We ran r²SCAN+rVV10 on Na<sub>3</sub>Ag<sub>5</sub>Br<sub>8</sub> (space group R-3m) and found that its Bader volume averaged over Na sites is 9.3 Å3, its Bader volume averaged over Ag sites is 20.0 Å3 and its Bader volume averaged over Br sites is 32.6 Å3.
We ran HSE06 on RaCu<sub>2</sub>O<sub>4</sub> (space group I4<sub>1</sub>/a) and found that its computed energy gap is 2.12 eV.